Computed values

Calculations on β-Ga2O3 (C2/m) with Se on 2.78% of the O sites (1.6×10²¹ cm⁻³) (periodic array of neutral dopants, site beside 3 Ga (1 of them tetrahedral), at the undoped r2SCAN lattice, no spin-orbit coupling) with TASK on r2SCAN geometries (remark: not checked against measurements) yield a calculated mean energy of the second-lowest impurity band in the gap (above the valence band edge) of 0.88 eV, a calculated bottom of the second-lowest impurity band in the gap (above the valence band edge) of 0.70 eV, a calculated top of the second-lowest impurity band in the gap (above the valence band edge) of 0.98 eV, a filling of the second-lowest impurity band in the gap of 100 %, a share on Se of the second-lowest impurity band in the gap of 37 % and a share on Se's neighbors of the second-lowest impurity band in the gap of 8 %.
With TASK on r2SCAN geometries, we obtain for heavily indium-doped 3C-SiC (F-43m, doping concentration 3.0×10²¹ cm⁻³, 6.25% C-site substitution) (regularly spaced neutral dopants, constrained to the pristine r2SCAN cell, no SO coupling) (remark: not checked against measurements; the valence band edge is ill-defined) a calculated mean energy of the second-lowest impurity band in the gap (above the valence band edge) of 1.63 eV, a calculated bottom of the second-lowest impurity band in the gap (above the valence band edge) of 1.17 eV, a calculated top of the second-lowest impurity band in the gap (above the valence band edge) of 2.07 eV, a filling of the second-lowest impurity band in the gap of 77 %, a share on In of the second-lowest impurity band in the gap of 32 % and a share on In's neighbors of the second-lowest impurity band in the gap of 24 %.
With r2SCAN, we obtain for 4H-SiC (P63mc) with a substitutional Sn concentration of 1.3×10²¹/cm³ (2.78% of C lattice sites) (periodic supercell, dopant charge state q = 0, h site next to 4 Si, undoped r2SCAN cell parameters, site point group 3m, SOC not included) (remark: not checked against measurements; another form is close in energy, and other methods may prefer it; the valence band edge is ill-defined) a calculated mean energy of the second-lowest impurity band in the gap (above the valence band edge) of 0.68 eV, a calculated bottom of the second-lowest impurity band in the gap (above the valence band edge) of 0.47 eV, a calculated top of the second-lowest impurity band in the gap (above the valence band edge) of 1.35 eV, a filling of the second-lowest impurity band in the gap of 100 %, a share on Sn of the second-lowest impurity band in the gap of 33 % and a share on Sn's neighbors of the second-lowest impurity band in the gap of 20 %.
Calculations on 4H-SiC (P63mc) with a substitutional Sb concentration of 1.3×10²¹/cm³ (2.78% of C lattice sites) (periodic supercell, dopant charge state q = 0, h site next to 4 Si, undoped r2SCAN cell parameters, site point group 3m, SOC not included) with TASK on r2SCAN geometries (remark: not checked against measurements; another form is close in energy, and other methods may prefer it; the valence band edge is ill-defined) yield a calculated mean energy of the second-lowest impurity band in the gap (above the valence band edge) of 0.42 eV, a calculated bottom of the second-lowest impurity band in the gap (above the valence band edge) of 0.030 eV, a calculated top of the second-lowest impurity band in the gap (above the valence band edge) of 0.70 eV, a filling of the second-lowest impurity band in the gap of 100 %, a share on Sb of the second-lowest impurity band in the gap of 33 % and a share on Sb's neighbors of the second-lowest impurity band in the gap of 12 %.
Calculations on 4H-SiC (P63mc) with a substitutional Ge concentration of 3.0×10²¹/cm³ (6.25% of C lattice sites) (periodic supercell, dopant charge state q = 0, h site next to 4 Si, undoped r2SCAN cell parameters, site point group 3m, SOC not included) with TASK on r2SCAN geometries (remark: not checked against measurements; another form is close in energy, and other methods may prefer it; the valence band edge is ill-defined) yield a calculated mean energy of the second-lowest impurity band in the gap (above the valence band edge) of 0.82 eV, a calculated bottom of the second-lowest impurity band in the gap (above the valence band edge) of -0.15 eV, a calculated top of the second-lowest impurity band in the gap (above the valence band edge) of 1.60 eV, a filling of the second-lowest impurity band in the gap of 100 %, a share on Ge of the second-lowest impurity band in the gap of 35 % and a share on Ge's neighbors of the second-lowest impurity band in the gap of 27 %.
Calculations on tetragonal SnO₂ (P42/mnm) with 3.12% of the O atoms replaced by S (1.7×10²¹ cm⁻³) (periodic array of neutral dopants, at the undoped r2SCAN lattice, site symmetry m, no spin-orbit coupling) with HSE06 on r2SCAN geometries (remark: not checked against measurements; another form is close in energy, and other methods may prefer it) yield a calculated mean energy of the second-lowest impurity band in the gap (above the valence band edge) of 0.76 eV, a calculated bottom of the second-lowest impurity band in the gap (above the valence band edge) of 0.72 eV, a calculated top of the second-lowest impurity band in the gap (above the valence band edge) of 0.79 eV, a filling of the second-lowest impurity band in the gap of 100 %, a share on S of the second-lowest impurity band in the gap of 51 % and a share on S's neighbors of the second-lowest impurity band in the gap of 4 %.
With LAK on r2SCAN geometries, we obtain for heavily tin-doped 3C-SiC (F-43m, doping concentration 3.0×10²¹ cm⁻³, 6.25% C-site substitution) (regularly spaced neutral dopants, constrained to the pristine r2SCAN cell, no SO coupling) (remark: not checked against measurements; the valence band edge is ill-defined) a calculated mean energy of the second-lowest impurity band in the gap (above the valence band edge) of 0.89 eV, a calculated bottom of the second-lowest impurity band in the gap (above the valence band edge) of 0.56 eV, a calculated top of the second-lowest impurity band in the gap (above the valence band edge) of 1.28 eV, a filling of the second-lowest impurity band in the gap of 100 %, a share on Sn of the second-lowest impurity band in the gap of 34 % and a share on Sn's neighbors of the second-lowest impurity band in the gap of 20 %.
With HSE06 on r2SCAN geometries, we obtain for 3C-SiC (F-43m) with Bi on 6.25% of the C sites (3.0×10²¹ cm⁻³) (periodic array of neutral dopants, at the undoped r2SCAN lattice, no spin-orbit coupling) (remark: not checked against measurements; its carriers are neither clearly free nor bound; the valence band edge is ill-defined) a calculated mean energy of the second-lowest impurity band in the gap (above the valence band edge) of 0.56 eV, a calculated bottom of the second-lowest impurity band in the gap (above the valence band edge) of 0.26 eV, a calculated top of the second-lowest impurity band in the gap (above the valence band edge) of 0.90 eV, a filling of the second-lowest impurity band in the gap of 100 %, a share on Bi of the second-lowest impurity band in the gap of 29 % and a share on Bi's neighbors of the second-lowest impurity band in the gap of 15 %.